Calculated properties

PBE0-D3(BJ) gives the gas-phase reaction Si3H8 → SiH3SiSiH3 + H2 a ν_imag of the transition state (magnitude) of 619 cm-1, a shortest Si-H distance in the transition state (breaking bond) of 1.576 Å, a longest Si-H distance in the transition state (breaking bond) of 1.656 Å and a forming H–H bond length in the transition state of 1.019 angstrom.
harmonic transition-state theory on optB88-vdW//rev-vdW-DF2 gives the reaction CHCHCH* → C2H2* + CH* on Si-terminated NiSi2(111) (remark: the same calculation in rev-vdW-DF2 missed its lab check on barriers) a log10 of the forward rate constant in s⁻¹ at 200 °C of -12.0, a log10 of the forward rate constant in s⁻¹ at 300 °C of -7.6, a log10 of the forward rate constant in s⁻¹ at 400 °C of -4.5 and a log10 of the backward rate constant in site⁻¹ s⁻¹ at 300 °C and unit coverages of 2.0.
transition-state theory on ωB97M-V//r2SCAN+rVV10 predicts that the reaction C2H3O2* + H2O → AcOH + OH* at a full inhibitor layer of acetic acid (bound by AcOH + OH* → C2H3O2* + H2O; 3.9 per nm²) on a-Ta2O5 with an OH site density of 4.7 sites/nm² (at a gas pressure of 10 Pa, in a 1.27 nm² simulation cell) (remark: r2SCAN+rVV10 missed its lab check on layers' densities and losses; includes a rearrangement of the surface; one patch of a glass that a learned potential made; the loss may only thin the layer; the reference surface relaxed to a lower form; the slab has a lower form) has a log10(net TOF / s⁻¹) at 150 °C, without competing reactions of -2.3, a log10(net TOF / s⁻¹) at 250 °C, without competing reactions of -0.9, a log10(net TOF / s⁻¹) at 350 °C, without competing reactions of 0.0 and a log10(net TOF / s⁻¹) at 450 °C, without competing reactions of 0.7.
r2SCAN + a Boltzmann size-effect model predicts that CsCl-type LiAg (space group Pm-3m) ((110) single crystal, transport along [001], fully diffuse surface scattering (p = 0)) (remark: not checked against measurements; its bulk resistivity comes from a calculation that missed its lab check) has a resistivity of a 5 nm wide square wire at 295 K of 21.3 μΩ-cm, a resistivity of a 10 nm wide square wire at 295 K of 14.2 μΩ-cm and a resistivity of a 20 nm wide square wire at 295 K of 10.7 μΩ-cm.
B2GP-PLYP-D3(BJ)//ωB97X-D3(BJ) gives the gas-phase dissociative electron attachment e⁻ + SnHEt → SnEt⁻ + H (remark: not checked against measurements) a thermochemical threshold at 0 K of 1.63 eV.
r2SCAN meta-GGA predicts that N_i diffusion in c-In2O3 (path: the lowest for long-range travel, charge +3) (remark: a rival form or path lies close; not checked against measurements) has an activation energy for migration under hydrostatic strain, volume change -1.5% of 0.843 eV, an activation energy for migration under hydrostatic strain, volume change +1.5% of 0.945 eV, a lowest migration barrier over all orientations under -2% biaxial strain in the (001) plane of 0.874 eV, a lowest migration barrier over all orientations under +2% biaxial strain in the (001) plane of 1.020 eV, a diffusion barrier for the most favourable orientation under uniaxial [110] loading, strain -1% of 0.850 eV and a diffusion barrier for the most favourable orientation under uniaxial [110] loading, strain +1% of 0.875 eV.
rev-vdW-DF2 predicts that CH3C(N)NCH(CH2)CH2(ads) on CoAl(110) with Al/Co termination has a closest C(ads)–Co(surf) contact of 2.04 angstrom, a closest C(ads)–Al(surf) contact of 2.14 angstrom, a closest N(ads)–Co(surf) contact of 1.89 angstrom, a closest N(ads)–Al(surf) contact of 1.89 angstrom, a longest C-C bond length in the adsorbate of 1.57 angstrom and a longest carbon-nitrogen bond length in the adsorbate of 1.50 angstrom.
transition-state theory on r2SCAN+rVV10 predicts that the reaction O-H* + HfCp(OMe)3 → O-Hf(OMe)3* + CpH (HfCp(OMe)3 = (cyclopentadienyl)trimethoxohafnium) on wurtzite CoO(0001) with 5.7 bridging OH per nm² (a model of cobalt's native oxide) (1.40 nm² cell, gas at 10 Pa) (remark: this method missed its lab check on sticking probabilities; includes a rearrangement of the surface; other bonds change too; with estimated vibrations) has a log₁₀ of the Arrhenius prefactor for the surface reaction starting from the adsorbed state, in s⁻¹, at 250 °C of 14.8 and a log10 k_fwd (k_fwd in s⁻¹, adsorbed reactant) at 250 °C of 9.3.
HSE06 hybrid DFT predicts that Zn on W's site in free-standing monolayer 2H-WS2 (remark: such sites, shapes and spins missed their lab check) has a Bader charge of Zn for the defect in charge state -1 of 1.01 e, a nearest-neighbor distance of the Zn atom (to S) in the -2 charge state of 2.47 angstrom and a Bader charge of Zn for the defect in charge state -2 of 1.03 e.
RPBE//rev-vdW-DF2 gives H2 on the (111) surface of platinum (remark: the same calculation in rev-vdW-DF2 missed its lab check) a binding energy to the surface (negative if bound) of 0.04 eV.
r2SCAN+rVV10 predicts that a slab model of the monoclinic ZrO2 (110) surface (P21/c, free-standing, 8 cation layers) (1 O removed per 39 Å² of each surface, with 2 Cl added in place of each) (remark: not checked against measurements) has an avg. bond length of surface Cl (bound to 1 cation) of 2.38 angstrom, an average Bader charge of surface Cl bonded to 1 cation of -0.65 e, a mean surface M–(μ_2-Cl) bond distance of 2.63 angstrom, an average Bader charge of 2-fold coordinated surface Cl of -0.69 e, a mean surface M–(μ_3-O) bond distance of 2.10 angstrom and an average Bader charge of 3-fold coordinated surface O of -1.29 e.
HSE06 on r2SCAN+rVV10 geometries predicts that P42/nmc-phase HfO2 whose cation sites are 6.25% Sr and whose O sites are 3.12% vacant, the vacancies compensating the dopant (zero pressure, one Hf30Sr2O62 SQS) (remark: not checked against measurements; the tetragonal cell is distorted, and is tetragonal only on average) has a computed bandgap (counting any defect levels) of 5.93 eV.
optB88-vdW on rev-vdW-DF2 geometries predicts that an ordered monolayer of the thiol C6H5F9S (R-SH → RS* + H*, R = 1H,1H,2H,2H-perfluorohexyl, H* on a surface anion) on bare monoclinic HfO2(-111) (2.29 molecules per nm², 1 per cell) (remark: not checked against measurements) has an average reaction energy per adsorbate (uncoated surface and gas as reference, negative = favourable) of -2.30 eV.
DFT-LDA gives wz-AlN:B,Gd with 12.5% B and 12.5% Gd as percentages of all cation sites (zero pressure, one Al36B6Gd6N48 SQS) (remark: the same calculation in r2SCAN+rVV10 missed its lab check) a squared thickness-mode coupling factor k_t² of 8.0 %.
r2SCAN meta-GGA predicts that InP (space group F-43m) ([100] compression with full transverse and shear relaxation) has a separation of the indium–phosphorus neighbours most extended by the load at 10% applied compressive strain of 2.544 angstrom, a separation of the indium–phosphorus neighbours most extended by the load at 12% applied compressive strain of 2.544 angstrom, a separation of the indium–phosphorus neighbours most extended by the load at 14% applied compressive strain of 2.544 angstrom, a separation of the indium–phosphorus neighbours most extended by the load at 16% applied compressive strain of 2.546 angstrom, a separation of the indium–phosphorus neighbours most extended by the load at 18% applied compressive strain of 2.547 angstrom and a separation of the indium–phosphorus neighbours most extended by the load at 20% applied compressive strain of 2.550 angstrom.
ωB97X-D3(BJ) predicts that gaseous PdOCl⁻ (triplet, anion of: chlorooxopalladium) has a zero-point energy of 0.079 eV.
scalar-relativistic r2SCAN gives the Be + Ba system (two neutral atoms in free space) (lowest unrestricted SCF solution located) a number of spin-up minus spin-down electrons with the atoms 0.4 Å apart of 2, a number of spin-up minus spin-down electrons with the atoms 0.45 Å apart of 2, a number of spin-up minus spin-down electrons with the atoms 0.6 Å apart of 4, a number of spin-up minus spin-down electrons with the atoms 0.7 Å apart of 2, a number of spin-up minus spin-down electrons with the atoms 0.8 Å apart of 2 and a number of spin-up minus spin-down electrons with the atoms 0.9 Å apart of 2.
PBE0-D3(BJ)//ωB97X-D3(BJ) predicts that gaseous Ti(OEt)3⁻ (singlet, anion of: triethoxotitanium) has a triplet energy relative to the singlet (without ZPE) of 0.11 eV.
r2SCAN meta-GGA gives a Zn atom (bonded to 4 O; 3.05 Å from the defect) at an O vacancy holding two H (charge 0; as two H on metals; the missing O was bonded to 4 Zn; nearest metals Zn at 1.9 Å, Zn at 2.0 Å, Zn at 2.1 Å, Zn at 2.1 Å and Zn at 3.7 Å) in amorphous phase of In-Ga-Zn-O with 1:1:4 cation stoichiometry (remark: not checked against measurements; a learned potential made the glass; includes a lasting rearrangement of the glass; with the core hole its sign may differ) a Zn 1s BE shift (initial state only) vs. mean Zn BE of the defect-free film of 0.11 eV and a defect-induced initial-state shift in the Zn 1s binding energy of the same atom of -0.07 eV.
LAK on r2SCAN geometries gives an O atom (bonded to 2 In and 1 Ga; to 3 In and 1 Ga without the defect; 2.82 Å from the defect) at an O vacancy holding one H (charge +1; as H on metal; the missing O was bonded to 1 In and 2 Ga; nearest metals Ga at 1.8 Å, Ga at 2.2 Å, In at 2.3 Å, In at 3.2 Å and Ga at 3.2 Å) in amorphous ternary oxide containing indium and gallium in a mole ratio of 3 to 1 (remark: such values missed their lab check; a learned potential made the glass) a C_Q (e²qQ/h) of ¹⁷O of -3.25 MHz.
PBE0-D3(BJ)//ωB97X-D3(BJ) predicts that the O⁻ + RhO⁺ ion-pair channel of gas-phase RhO2 under electron impact (remark: not checked against measurements) has a thermochemical threshold at 0 K of 11.29 eV.
scalar-relativistic ωB97M-V predicts that an isolated pair of neutral Mn and Zn atoms (lowest electronic state found, relative to the separate atoms) (remark: not checked against measurements) has an interatomic potential energy U(r) at r = 0.25 Å of 8031.9 eV, an interatomic potential energy U(r) at r = 0.3 Å of 5201.4 eV, an interatomic potential energy U(r) at r = 0.35 Å of 3560.0 eV, an interatomic potential energy U(r) at r = 0.4 Å of 2496.9 eV, an interatomic potential energy U(r) at r = 0.45 Å of 1716.5 eV and an interatomic potential energy U(r) at r = 0.5 Å of 1204.5 eV.
HSE06 hybrid DFT predicts that interstitial O near the interface of amorphous Al2O3 on bixbyite In2O3(001) (1.9 Å into the amorphous Al2O3 from interface 2, bonded to 2 Al + 1 In at charge +2, bonded to 4 Al at charge -2) (remark: one site in one model; the defect moves or rebonds away from this site) has a total spin magnetization in charge state 0 of 0.00 μ_B, a length of the shortest bond formed by the O atom, with Al, charge state 0 of 1.721 angstrom and an atomic charge of O in the intrinsic atomic orbital basis, charge state 0 of -0.90 e.
HISS predicts that an O vacancy near the interface of amorphous HfO2 on amorphous InGaZnO4 (1.1 Å into the amorphous HfO2 from interface 1) (remark: one site in one model; shallow levels aren't counted; a nearby site is lower; a lower state of another sort isn't counted; a lower structure may be missing) has a stable charge state across the a-InGaZnO4 band gap of 2 e.
rev-vdW-DF2 predicts that C2 adsorbed on Ru(0001) precovered with 7.9 O per nm² (1.02 nm² cell) (remark: this method missed its lab check on clean surfaces; the layer rearranges into a higher form than its reference, and a lower one may exist) has an E_form using CH4 gas and H2 gas as references of 4.21 eV and a ΔΔE_ads vs. clean surface (positive = weaker binding) of 1.27 eV.
ωB97M-V//ωB97X-D3(BJ) gives the gas-phase dissociation MoCl2Br2 → MoClBr2 + Cl (remark: not checked against measurements) an energy required to break the bond at T = 0 K of 3.33 eV.
r2SCAN meta-GGA gives R3m InGaZnO4 with Hf substituted for 4% of the Ga atoms (4.9×10²⁰ cm⁻³) (crystal with Ga and Zn in separate layers, periodic array of neutral dopants, at the undoped r2SCAN lattice, site symmetry 3m) (remark: not checked against measurements) a mean nearest-neighbour distance of hafnium of 2.003 angstrom, a min. NN distance of Hf of 1.972 angstrom, a longest first-neighbour distance around the hafnium atom of 2.054 angstrom, a Hf off-center displacement of 0.02 angstrom and an average bond length of the replaced host atom before doping of 1.932 angstrom.
r2SCAN+rVV10//rev-vdW-DF2 predicts that adsorbed Ir(cyclo-C(CHCH3)CHCHCHCH) on the (211) facet of iridium (remark: the same calculation in rev-vdW-DF2 missed its lab check) has a formation energy relative to Ir(s), CH4(g) and H2(g) of 4.90 eV.
rev-vdW-DF2 predicts that Pt5Al3 (space group Pbam) has a shortest Al-Al interatomic distance of 3.051 angstrom, a shortest aluminum-platinum distance of 2.534 angstrom and a shortest Pt-Pt interatomic distance of 2.757 angstrom.
HISS predicts that Pt on Ga's site in InGaZnO4 (space group P2/m) (with its cations ordered, net spin 1 μB at charge 0 and 0 μB at charge -1) (remark: such values missed their lab check) has a vertical electron photoionization energy of the defect in charge state -1 of 2.49 eV and a classical (Franck-Condon) emission energy for radiative hole capture at charge -1 of 1.56 eV.
PBE0-D3(BJ)//ωB97X-D3(BJ) predicts that gaseous AlH(OEt) (name: ethoxohydridoaluminium) (remark: not checked against measurements) has a vertical ionisation energy (VIE) of 7.72 eV, an IP_ad of 6.87 eV, an electron affinity at the fixed neutral geometry of 0.69 eV, an EA (adiabatic) of 1.07 eV and a vertical electron detachment energy of the anion of 1.41 eV.
r2SCAN meta-GGA gives an O atom (bonded to 3 In; 3.00 Å from the defect) at an O vacancy (charge +2; the missing O was bonded to 1 In and 2 Ga; nearest metals In at 2.0 Å, Ga at 2.6 Å, Ga at 2.7 Å, Zn at 3.1 Å and Zn at 3.3 Å) in amorphous In-Ga-Zn oxide (In:Ga:Zn = 2:1:1) (remark: such values missed their lab check; a learned potential made the glass) a C_Q (e²qQ/h) of ¹⁷O of 5.77 MHz and an asymmetry parameter η of the electric field gradient tensor of 0.82.